DFT results

a F adatom on Cu(111) was studied in r2SCAN+rVV10 (remark: not checked against measurements), where its ΔE_ads from the free atom (negative = exothermic) equals -3.974 eV.

a single Cu adatom on Ru(0001) with Ga in a quarter of its top layer was studied in DFT (PBEsol) (remark: the same calculation in r2SCAN+rVV10 missed its lab check on metal adatoms; the added element's arrangement is assumed), where its ΔE_ads from the free atom (negative = exothermic) equals -3.449 eV.

Within RPBE, an adsorbed Ru monomer on compressively strained Rh(111) (3%, biaxial) (remark: the same calculation in r2SCAN+rVV10 missed its lab check on metal adatoms) is found to have a ΔE_ads from the free atom (negative = exothermic) of -3.877 eV.

Within RPBE, a single Ru adatom on the Ru/Ta(110) surface alloy with 25% Ru in the top layer (remark: the same calculation in r2SCAN+rVV10 missed its lab check on metal adatoms; the added element's arrangement is assumed) is found to have a ΔE_ads from the free atom (negative = exothermic) of -5.875 eV.

Within DFT (PBEsol), a single Ir adatom on Si(111), with one H on each top Si atom (remark: the same calculation in r2SCAN+rVV10 missed its lab check on metal adatoms; it lies within the top layers, so is no ordinary adatom) is found to have a ΔE_ads from the free atom (negative = exothermic) of -6.705 eV.

a single Ru adatom on W(100) was studied in RPBE (remark: the same calculation in r2SCAN+rVV10 missed its lab check on metal adatoms), where its ΔE_ads from the free atom (negative = exothermic) equals -6.404 eV.

a single Cu adatom on Co(0001) with Ga in a quarter of its top layer was studied in RPBE (remark: the same calculation in r2SCAN+rVV10 missed its lab check on metal adatoms; the added element's arrangement is assumed), where its ΔE_ads from the free atom (negative = exothermic) equals -2.437 eV.

a Cu adatom on Ag(111) was studied in RPBE (remark: the same calculation in r2SCAN+rVV10 missed its lab check on metal adatoms), where its ΔE_ads from the free atom (negative = exothermic) equals -1.947 eV.

Within r2SCAN+rVV10, a single W adatom on Mo(110) with Al in a quarter of its top layer (remark: this method missed its lab check on metal adatoms; the added element's arrangement is assumed) is found to have a ΔE_ads from the free atom (negative = exothermic) of -6.214 eV.

a single Hf adatom on monolayer MoS2 was studied in r2SCAN+rVV10 (remark: this method missed its lab check on metal adatoms; the adatom is metastable, as it's lower once it enters or rearranges the surface), where its ΔE_ads from the free atom (negative = exothermic) equals -2.996 eV.

Within rev-vdW-DF2, Pd/TiN(100) (single adatom, bare surface) (remark: the same calculation in r2SCAN+rVV10 missed its lab check on metal adatoms; the program warned about an electronic state) is found to have a ΔE_ads from the free atom (negative = exothermic) of -2.635 eV.

Within RPBE, a single Ru adatom on Pt(111) (remark: the same calculation in r2SCAN+rVV10 missed its lab check on metal adatoms) is found to have a ΔE_ads from the free atom (negative = exothermic) of -4.066 eV.

a single Ru adatom on Ir(111) was studied in r2SCAN+rVV10 (remark: this method missed its lab check on metal adatoms; functionals disagree on its spin), where its ΔE_ads from the free atom (negative = exothermic) equals -4.949 eV.

Within r2SCAN+rVV10, a single Mo adatom on Au(111) (remark: this method missed its lab check on metal adatoms) is found to have a ΔE_ads from the free atom (negative = exothermic) of -2.520 eV.

Within rev-vdW-DF2, a single Ir adatom on bare CoSi2(111), ending in a Si-Co-Si trilayer (remark: the same calculation in r2SCAN+rVV10 missed its lab check on metal adatoms) is found to have a ΔE_ads from the free atom (negative = exothermic) of -7.922 eV.

Au_1 on monolayer WSe2 was studied in rev-vdW-DF2 (remark: the same calculation in r2SCAN+rVV10 missed its lab check on metal adatoms), where its ΔE_ads from the free atom (negative = exothermic) equals -0.866 eV.